Simulation summary

DFT-PBE gives Mg10GeBi in No. 5 a ΔH_f of -0.03 eV/atom.

MACE-MPA-0 (machine-learned potential) gives Nb3Sr2BaO9 in No. 123 a ΔH_f of -2.91 eV/atom.

DFT-PBE predicts that Al8Cu2PtRu in No. 5 has a ΔH_f of -0.38 eV/atom.

r2SCAN+SOC predicts that NbW7 in No. 115 (remark: doubtful: it includes the strain energy of another functional's geometry) has a ΔH_f of 0.10 eV/atom.